Computed values

Calculations on a (010)-oriented orthorhombic AlLa2Si surface (space group Amm2) (11.2 Å thick film) with HSE06 yield a calculated band gap of 0.00 eV.
With PET-OMat-S (machine-learned potential), we obtain for a (110)-oriented zincblende CdSe surface (space group F-43m) (6.5 Å thick film) a surface energy of 0.29 J/m2.
Calculations on a (001)-oriented inverse perovskite Sr3GeO surface (space group Pnma) (3.5 Å thick film) with HSE06 yield an ionization energy of 2.66 eV.
Calculations on monoclinic AuLiP2 (space group C2/m) with HSE06 yield a calculated band gap of 0.78 eV.
With PBEsol+DMFT, we obtain for a Co-on-Cu substitution in trigonal In2CuNi2 (space group P-3m1) (1 of 6 replaced) a largest lasting moment of a d shell in the paramagnet of 1.630 μB and a largest instantaneous moment of a d shell of 1.857 μB.
With r2SCAN+D3(BJ)-ATM, we obtain for neutral antisite Al on the Sb sublattice (next to 4 Ga) in monoclinic AlGa3As2Sb2 (space group Pm) (pure-element reservoirs, 32-atom supercell) a defect formation energy of 1.74 eV.
Calculations on a Fe-on-Pt substitution in orthorhombic PtHfSi (space group Pnma) (1 of 8 replaced) with r²SCAN yield a net spin moment of the cell of 1.977 μB and a largest spin moment on one atom of 2.151 μB.
With HSE06, we obtain for tetragonal In3PtZr4 (space group P4/mmm) a density of states within about 0.4 eV of the Fermi level of 0.559 states/eV per atom.
With LDA, we obtain for a (110)-oriented film of In4ScY3 (thickness: approx. 10 Å) a work function of 3.31 eV.
Calculations on a (10-10)-oriented hexagonal TlBaSb surface (space group P6_3mc) (8.4 Å thick film) with HSE06 (remark: doubtful: it includes the strain energy of another functional's geometry) yield a surface energy of 0.64 J/m2.
Calculations on neutral H in an interstitial position in cubic IrMoTiZr (space group F-43m) (supercell size: 32 atoms) with r²SCAN yield a largest shift of a host atom of 0.119 Å.
With r2SCAN+rVV10+SOC, we obtain for a (010)-oriented orthorhombic Mo2WVSi8 surface (space group Cmm2) (11.7 Å thick film) a density of states within about 0.2 eV of the Fermi level of 0.481 states/eV per atom.
Calculations on hexagonal Pb3CdZr5 (space group P6_3/mcm) with GGA-PBEsol yield an energy of formation of -0.36 eV/atom.
With HSE06, we obtain for the neutral Ga self-interstitial in triclinic Ga2ZnSSe3 (space group P1) (supercell size: 35 atoms) a calculated widest gap near the Fermi level of 2.088 eV and a calculated gap between filled and empty levels of 0.000 eV.
Calculations on Ge substituting for As in CuCo2As2O8 (space group P-1) (1 in 8) with HSE06 (remark: doubtful: it includes the strain energy of another functional's geometry) yield a substitution energy of 0.59 eV.
With GGA-PBEsol, we obtain for tetragonal Bi3InTe4 (space group I4/mmm) (remark: without LO-TO splitting) a top optical phonon of 102 cm-1.
With r2SCAN+rVV10, we obtain for a (110)-oriented monoclinic AlMo6Ti2 surface (space group C2/m) (8.3 Å thick film) a density of states within about 0.2 eV of the Fermi level of 0.951 states/eV per atom.
Calculations on TaNb3Al12 (space group P2/m) with GGA-PBEsol yield a density of states within about 0.4 eV of the Fermi level of 0.176 states/eV per atom.
Calculations on an As-on-S substitution (site 4 of 4) in triclinic HgCd4S4Se (space group P1) (1 of 16 replaced) with LDA (remark: doubtful: it includes the strain energy of another functional's geometry) yield a substitution energy of 1.89 eV.
With mBEEF, we obtain for a Sn-on-In substitution (site 6 of 6) in triclinic In6IrSe2S (space group P1) (16.7% Sn substitution) a density of states within about 0.4 eV of the Fermi level of 0.149 states/eV per atom.
With r²SCAN, we obtain for orthorhombic Al2CuPtRu2 (space group Cmmm) a calculated band gap of 0.00 eV.
With HSE06, we obtain for monoclinic PtPd7Ge4Si4 (space group Cm) (close dopant pair) a density of states within about 0.4 eV of the Fermi level of 0.211 states/eV per atom.
With r2SCAN+rVV10, we obtain for a neutral Ta monovacancy (site 2 of 2) in trigonal WTa2Se2Te4 (space group P3m1) (supercell size: 36 atoms) (remark: doubtful: the cells may differ in a second way, such as a distortion that only some of them made, so their differences needn't come from the stated change) a density of states within about 0.4 eV of the Fermi level of 0.400 states/eV per atom.
Calculations on rhombohedral Pb4Ni3La4 (space group R3) with r²SCAN yield a density of states within about 0.4 eV of the Fermi level of 0.680 states/eV per atom.